1. TiCoB (P-62m): r²SCAN imaginary part of the interband dielectric function at 3 eV 24, imaginary part of the interband dielectric function at 5 eV 9.4
2. Fe15Ir (Pm-3m): r²SCAN imaginary part of the interband dielectric function at 0.5 eV 54, imaginary part of the interband dielectric function at 0.75 eV 28, imaginary part of the interband dielectric function at 1 eV 24, imaginary part of the interband dielectric function at 1.25 eV 23, imaginary part of the interband dielectric function at 1.5 eV 23, imaginary part of the interband dielectric function at 2 eV 19
3. Ti2IrPt5 (Pbam): r²SCAN imaginary part of the interband dielectric function at 0.5 eV 34, imaginary part of the interband dielectric function at 0.75 eV 43, imaginary part of the interband dielectric function at 1 eV 42, imaginary part of the interband dielectric function at 1.25 eV 32, imaginary part of the interband dielectric function at 1.5 eV 28, imaginary part of the interband dielectric function at 2 eV 41
4. Y3In3Al2 (Cmcm): r²SCAN imaginary part of the interband dielectric function at 3 eV 16, imaginary part of the interband dielectric function at 5 eV 8.4